1. silylation channel of the gas-phase MoO2I2 + SiHCl3 reaction leading to MoO2(SiCl3)I + HI: r2SCAN-D4//ωB97X-D3(BJ) (remark: not checked against measurements; a species has a lower, rearranged form) reaction enthalpy at 298 K 125.9 kJ/mol
2. WSe2, recoiling Se atom, 2H polytype, bonded to 3 W, 150-atom cell at 0 K, at r2SCAN+rVV10's lattice, kicked along [0.7 0.3 -1 0.48], 31° from pointing at a bonded neighbour, on a line that passes 0.9 Å from the Se atom 4.6 Å ahead: r2SCAN molecular dynamics (remark: not checked against measurements) threshold displacement energy (for any lasting damage) 64.5 eV, threshold displacement energy (for a Frenkel pair, not necessarily of the struck atom) 64.5 eV
3. luzonite Ga0.75Al0.25As (#215), Sr incorporated on the Ga sublattice (Sr_Ga), chemically ordered alloy: r2SCAN with HSE06 band edges (remark: a further charge may be stable; this method missed its lab check) highest stable charge 0.00 e, lowest stable charge -1 e
4. the sublimation 2 ZnBr2(s) → Zn2Br4(g), framework structure, space group I41/acd, 16 formula units per primitive cell: rev-vdW-DF2 (remark: this method missed its lab check on differences between like compounds) change in zero-point energy on sublimation -2.5 kJ/mol
5. CHOH on Ru(10-15) precovered with C10H14 (p-cymene) at 0.6 per nm², 1.69 nm² cell, cymene: p-cymene: rev-vdW-DF2 (remark: the search may have missed a lower arrangement of the layer) shortest bond from adsorbate C to surface Ru 2.05 Å, C-H bond length within the adsorbate 1.11 Å, C-O bond length within the adsorbate 1.39 Å, O-H bond length within the adsorbate 0.99 Å
6. bare GaN(10-10), reaction NH3 → NH2* + H* (dissociative adsorption), 0.99 nm² cell: r2SCAN+rVV10 (remark: not checked against measurements) adsorption energy before reaction (negative if bound) -1.64 eV, reaction energy (from the separated reactants to the product) -1.67 eV, reaction energy (from the separated reactants to the product, at the best site found) -2.14 eV
7. SrTiO3 (perovskite, 8 f.u. cell, 1 Pb in place of Sr), stress-free, space group R3, pseudocubic axes a ≤ b ≤ c: LDA (remark: not checked against measurements) lattice constant a 3.860 Å, lattice constant b 3.860 Å, lattice constant c 3.860 Å, volume per formula unit 57.52 Å³, mean bond angle at the anions that join octahedra 170.2 degrees, largest deviation of a cell angle from 90° 0.1 degrees
8. near-interface V_N–H defect in the SiO2/GaN(1-100) stack, depth in GaN = 0.5 Å, relative to interface 1: HSE06 (remark: one site in one model) net spin moment (charge state -2) 0.00 μB, length of the H atom's shortest bond, to Ga (charge state -2) 1.528 Å, intrinsic atomic orbital (IAO) charge of the H atom (charge state -2) -0.11 e
9. GaAs (#216), Ga-site Ni at the Ga-core Frank partial dislocation of vacancy character, (111) stacking fault bounded by a 1/3⟨111⟩ partial running along ⟨110⟩, minimum-energy core found, linear defect density 1 per 16.0 Å: dielectric-dependent r2SCAN hybrid on r2SCAN geometries (remark: the same calculation in r2SCAN missed its lab check in Si) binding energy to the dislocation (positive if they attract, Fermi level at mid-gap, charge 0 at the core and -1 in the bulk) 0.50 eV
10. a-SiO2 terminated by OSi(CH3)3 (2.1 nm⁻²) and OH (2.1 nm⁻²), C atom (in C3H6O2; bonded to 3 H and C) of reacted EtCOOH (turned into C4H9O2 (with CH3 from the slab, on Si)), surface coverage 0.69 nm⁻²: r2SCAN ΔSCF on r2SCAN+rVV10 geometries (remark: not checked against measurements; one small patch, and a learned potential made the glass; the surface is metastable, as it has a lower form; other products may be lower) core-level C 1s binding-energy shift (relative to C bonded to 3 H and C in gaseous EtCOOH) -1.22 eV, initial-state part of the C 1s shift (relative to C bonded to 3 H and C in gaseous EtCOOH) -0.40 eV, final-state (screening) part of the C 1s shift (relative to C bonded to 3 H and C in gaseous EtCOOH) -0.82 eV
11. H-terminated 4H-SiC(000-1) (one H per top C) with 9.2 H per nm² replaced by Cl, 0.98 nm² supercell: RPBE//r2SCAN+rVV10 (remark: a rebuilt layer, which a real surface needn't reach; on the hexagonally stacked one of this polytype's two terraces; r2SCAN+rVV10 missed its lab check on level shifts) shift of the vacuum level from the unmodified surface (against the potential deep in the slab) 2.60 eV
12. heavily doped GaSb (F-43m) with 3.12% substitution of Ga by Cd ([Cd] = 5.5×10²⁰ cm⁻³), without spin-orbit coupling, r2SCAN+rVV10 cell size and shape kept as before doping, periodically spaced neutral dopants: LAK on r2SCAN geometries (remark: not checked against measurements) number of free holes per dopant 1
13. BN (#216), Hf–vacancy defect pair (Hf_B–V_B), most stable configuration on the diffusion path: PBEsol (remark: not checked against measurements) lowest principal value of the elastic dipole (positive if it expands the crystal) (charge -2, Fermi level at the valence band top) 14.1 eV, middle principal value of the elastic dipole (positive if it expands the crystal) (charge -2, Fermi level at the valence band top) 44.6 eV, highest principal value of the elastic dipole (positive if it expands the crystal) (charge -2, Fermi level at the valence band top) 55.4 eV
14. amorphous Ga-Zn oxide (Ga:Zn = 5:1), O atom (bonded to 3 Ga; 2.74 Å from the defect) at an O vacancy holding two H (charge +2; as one H on metal and a hydroxyl; the missing O was bonded to 3 Ga; nearest metals Ga at 1.8 Å, Ga at 1.8 Å, Ga at 2.5 Å, Ga at 3.3 Å and Ga at 3.4 Å): r2SCAN (remark: not checked against measurements; a learned potential made the glass; without the cell's charged background, about 0.2 eV higher per unit of positive charge; with the core hole its sign may differ) initial-state O 1s binding-energy shift (relative to its element's mean in the defect-free film) 0.06 eV, initial-state O 1s binding-energy shift (relative to the same atom without the defect) 0.08 eV
15. gadolinium-doped HfO2 in the polar Pca2_1 phase, Gd on 12.5% of cation sites with compensating V_O on 3.12% of O sites, uniform switching through the tetragonal structure, (111) film, ε_biax = 0%, one quasirandom Hf28Gd4O62 cell: PBEsol (remark: not checked against measurements; the tetragonal structure is distorted) switching barrier 40.9 meV per formula unit, energy of the reversed state relative to the start, with the dopants left in place 37.0 meV per formula unit, spontaneous polarization (half the charge switched along c) 37.5 μC/cm²
16. amorphous phase of In-Ga-Zn-O with 3:1:1 cation stoichiometry, 12 O atoms (those within 4 Å of the defect) at interstitial H (charge -1; as H on metal; nearest metals In at 1.8 Å, In at 2.2 Å, In at 2.8 Å, Ga at 3.6 Å and In at 3.6 Å): r2SCAN (remark: not checked against measurements; a learned potential made the glass; the structure isn't a minimum in HSE06; usually not the lowest form at this charge; includes a lasting rearrangement of the glass; without the cell's charged background, about 0.2 eV higher per unit of positive charge) mean initial-state O 1s binding-energy shift (relative to the same atoms without the defect) 0.00 eV
17. hydroxylated monoclinic ZrO2(-111), with 2.3 terminal OH, 2.3 bridging OH and 2.3 H2O per nm², reaction O-H* + ZnEt2 → O-ZnEt* + C2H6 (first ligand exchange), 1.33 nm² cell: transition-state theory on rev-vdW-DF2//r2SCAN+rVV10 (remark: r2SCAN+rVV10 missed its lab check on barriers; other bonds change too) log10 of the rate constant of crossing the barrier in s⁻¹ (from the adsorbed state, 100 °C) 8.1, log10 of the rate constant of crossing the barrier in s⁻¹ (from the adsorbed state, 200 °C) 9.2, log10 of the rate constant of crossing the barrier in s⁻¹ (from the adsorbed state, 300 °C) 9.9, log10 of the rate constant of crossing the barrier in s⁻¹ (from the adsorbed state, 400 °C) 10.4
18. hydrogen at an interstitial site near the junction of monoclinic-phase ZrO2(001) and amorphous SiO2, 0.1 Å from interface 1 in a-SiO2, bonded to 1 O for q = +1 and to 1 Si + 1 Zr for q = -1: HSE06 (remark: one site in one model; this method missed its lab check; includes rebonding) mass-weighted displacement ΔQ between the charge states (+1/-1) 6.2 amu^½ Å
19. monoclinic HfO2 (#14), Zr–N defect pair (Zr_Hf–N_i), charge 0, spin 1/2, about C1 symmetry, nucleus: Hf with 7 O at 2.09 to 2.29 Å and 1 N at 2.18 Å, 2.18 Å from the atom with the most spin: PBEsol on HSE06 geometries (remark: this charge is never the stable one; the isotropic part lacks core polarization) isotropic ¹⁷⁷Hf hyperfine coupling a -8.51 MHz, axial ¹⁷⁷Hf hyperfine coupling b (A∥ = a + 2b) 0.83 MHz
20. vitreous MgAl2O4, one triplet O2 molecule, at rest in the deepest energy well of a single cell, centered 2.22 Å from the closest atom of the undisturbed matrix, with a closest O–O contact of 2.44 Å: r2SCAN+rVV10 (remark: a learned potential made the glass; the search can miss sites where the gas takes an electron or reacts) Bader charge of the molecule -0.20 e, share of the free molecule's spin that stays on it 0.93, bond length in the molecule 1.235 Å, largest displacement of an atom of the glass 0.30 Å, strain energy of the glass 0.35 eV
21. surface reaction N2O(ads) → N2(ads) + O(ads) on Cp-covered Rh(111) (1.9 Cp nm⁻²), supercell area of 1.57 nm²: RPBE//rev-vdW-DF2 reverse activation barrier from the separately adsorbed products 2.45 eV, energy of the transition state relative to the gas-phase reactant 0.22 eV
22. AlN, Li incorporated on the Al sublattice (Li_Al), N↑ − N↓ equivalent to 3 μB at q = +1 and 2 μB at q = 0, higher-lying local minimum at q = 0: HSE06 + one-dimensional multiphonon theory (remark: the spin is unsure; such values missed their lab check badly, and real capture can be far faster) direct multiphonon capture cross-section at 300 K (hole capture at charge 0) 1.5e-14 cm², direct multiphonon capture cross-section at 150 K (hole capture at charge 0) 2.2e-14 cm², direct multiphonon capture cross-section at 450 K (hole capture at charge 0) 1.1e-14 cm², direct multiphonon capture coefficient at 300 K (hole capture at charge 0) 1.4e-07 cm³/s, activation energy of the capture cross-section near 300 K (hole capture at charge 0) -0.02 eV
23. diamond (C), Ge–vacancy defect pair (Ge_C–V_C), charge 0, spin 1, about D3d symmetry, nucleus: C with 4 C at 1.53 to 1.55 Å, 2.44 Å from the atom with the most spin, mean of 12 alike: r2SCAN on HSE06 geometries net spin on the atom (in its Voronoi cell) 0.018 electrons
24. zinc-blende Si0.5Ge0.5, Mn incorporated on the Si sublattice (Mn_Si), an ordered alloy, charge -1, spin 2, about Cs symmetry, nucleus: Ge with 3 Si at 2.37 to 2.39 Å and 1 Mn at 2.52 Å, 2.52 Å from the atom with the most spin: PBEsol on HSE06 geometries (remark: may be spin-contaminated) net spin on the atom (in its Voronoi cell) -0.080 electrons